DFT results

compound & space group & case & functional & largest eigenvalue of the on-site force-constant matrix (all other atoms held fixed) [eV/Å²] & self-force constant along the middle principal axis with the rest of the lattice frozen [eV/Å²] & on-site IFC (softest axis, other atoms fixed) [eV/Å²] \\
\hline
4H-SiC & P63mc & B on Si's site next to O on C's site, 4H polytype, charge 0, Cs symmetry, atom: the defect's B, with 3 C as neighbours & r²SCAN & 22.0 & 21.4 & 9.07 \\